First-principles data

Mg2Cl3Br [Pmm2] by HSE06+D3(BJ) (remark: without LO-TO splitting) → highest-frequency Γ mode without LO–TO splitting 396 1/cm
HfThBr8 [I-4m2, #119] by HSE → lowest optical phonon frequency at Γ (imaginary shown as negative) 22.94 1/cm
WRuAl2 [I4/mmm], on the lattice of WRuNi2 by HSE → electronic DOS in a window of about ±0.2 eV centered on the Fermi energy 0.429 states/eV per atom, mean Fermi speed 8.228 10⁵ m/s
Ba2PdPtH8 [C2/m] by GGA-PBEsol → formation energy per atom -0.52 eV/atom
LiLuNiSn [F-43m], +2% biaxial strain in the (001) plane, other dimensions held by GGA-PBEsol → lowest optical phonon frequency at Γ (imaginary shown as negative) 135.8 1/cm
Al2CO [R-3m] by r²SCAN (remark: doubtful) → c-axis component of the lattice thermal conductivity tensor at 300 K 14.08 W m⁻¹ K⁻¹
Al4Sb3Se [Pmm2], on the lattice of Sc4Sb3Se by GGA-PBEsol → electronic DOS in a window of about ±0.2 eV centered on the Fermi energy 0.381 states/eV per atom
CsKPdCl4 [Pmmm, #47], -1.5% biaxial strain in the (001) plane by HSE → calculated VBM–CBM gap 3.21 eV
ilmenite-type MnNiO3 [R-3] by GGA-PBEsol (remark: without LO-TO splitting) → highest-frequency Γ mode without LO–TO splitting 638 1/cm
ZrNiSi [P6_3mc, #186] by GGA-PBEsol → average volume per atom 14.9 Å³/atom
ScAl4As5 [I-4, #82] by MACE-MPA-0 (machine-learned potential) → average volume per atom 24.4 Å³/atom
ordered K0.5Rb0.5TlO [Cm, #8], -2.4% biaxial strain in the (010) plane by GGA-PBEsol → energy difference ΔE with respect to the unstrained lattice 4.348 meV per atom, average in-plane stress (tensile positive) -1.245 GPa
Cu2ZnPbSe4 [I-4], at 4 GPa by r²SCAN → average volume per atom 22.6 Å³/atom
ordered In0.75Al0.25N [R-3m, #166] by r²SCAN → density ρ 7.676 g/cc, ⟨dNN⟩ 2.237 Å, a-axis length 3.188 Å, c lattice constant 31.53 Å, average distance from the In site to its 6 nearest neighbors 2.304 Å
TaTiMn4 [F-43m] by PET-OMat-S (machine-learned potential) → average volume per atom 12.9 Å³/atom
stannite Cu2HgSiTe4, -0.8% uniaxial strain along [100] by evGW0@r2SCAN → calculated minimum direct energy gap 0.548 eV